Crystal; Space group; Case; Method; Remark; Result
Cd2Zn5S7; R3m; I substituting for S (site 5 of 7), 1 in 21; DFT (PBEsol); -; ΔE_sub 2.1 eV
Mg5Zr4; I4/mmm; (101) surface, 7.6 Å film; rMS-RPBEl; -; calculated E_g 0.0 eV
MgZn₂S₃; Imm2; (010)-oriented surface, 17.4 Å film; DFT (PBEsol); -; IP 6.4 eV
TiNbMoZn; P4mm; -; DFT (PBEsol); -; "elastic stiffness constant C13 117.4 GPa; elastic stiffness constant C33 229.1 GPa; elastic stiffness constant C44 45.55 GPa; Poisson's ratio (Voigt–Reuss–Hill average) 0.350; longitudinal wave speed c_L in a polycrystal 5.473 km s⁻¹; polycrystalline transverse sound velocity 2.631 km s⁻¹"
CaVCrB₆; Imm2; -; DFT (PBEsol); -; "DOS within ~0.4 eV of E_F 0.370 states/eV per atom; G_VRH 169.8 GPa; Hill-averaged Young's modulus 403.2 GPa; frequency of the highest optical mode at Γ in the computed cell 892.8 1/cm; enthalpy of mixing ΔH_mix from the Immm end members CaCr₂B₆ and CaV₂B₆ 2.234 meV per atom; Poisson's ratio (Voigt–Reuss–Hill average) 0.187"
CrTaC₂; P4/mmm; (110)-oriented surface, 4.3 Å film; DFT (PBEsol); doubtful; "spin polarisation near the Fermi level 8.57 %; largest local magnetic moment (spin contribution) 0.383 μB"
La₃NiInS₇; P6₃; substitutional Cl impurity at the S site (site 1 of 3), 1 in 14; DFT-LDA; "not the ground state; doubtful: it includes the strain energy of another functional's geometry"; ΔE_sub -0.4 eV
InSn₃Se₄; P4/mmm; neutral Sn antisite on the Se site (next to 1 In and 5 Sn), 32-atom cell, from the pure elements; DFT (PBEsol); -; formation energy E_f 1.5 eV
Sc6SiSe5; C2/m; -; SevenNet-l3i5 (machine-learned potential); -; bulk modulus 87 GPa
B₂₄AuSi₇; P1; far pair; HSE06 hybrid DFT; doubtful: it includes the strain energy of another functional's geometry; pair binding energy (negative = bound) -0.865 eV
SrZnCl4; I41/a; (001) surface, 3.6 Å film; SG4; doubtful: it includes the strain energy of another functional's geometry; E_surf 0.2 J m⁻²
La₂CuSi₂; C2/m; substitutional Sb impurity at the Si site (3-fold site), 1 in 12; HSE06 hybrid DFT; -; DOS within ~0.4 eV of E_F 0.496 states/eV per atom